DD-r2SCANH gives orthorhombic silicon disulfide (SiS2) in Fdd2 an excess of the least direct gap over the band gap by DD-r2SCANH of 0.12 eV.
r²SCAN predicts that hexagonal Zr5Ir3C in P6_3/mcm has a volume of 17.4 Å³ per atom.
optB86b-vdW gives orthorhombic rubidium auride (RbAu) in Cmcm a density of 6.69 g/cm³ and an energy above competing phases of -4 meV/atom. Measurements on RbAu (CsCl type, Pm-3m) find a density of 6.78 g/cm³.
r2SCAN+rVV10 gives rhombohedral Ga2AlSe2S2 in R-3m a volume of 22.1 Å³ per atom.
r2SCAN+U predicts that orthorhombic nickel tellurite (NiTeO3) in Pbca has a net moment of 0.00 μB per atom.
r2SCAN+D3 gives orthorhombic PtSbI in Pmmn a net moment of 0.00 μB per atom.
r²SCAN gives the (110) face of CsCl-type zirconium cobalt a work function of 3.91 eV.
r²SCAN gives K16Hg5Te8 in P4/mmm a net moment of 0.00 μB per atom.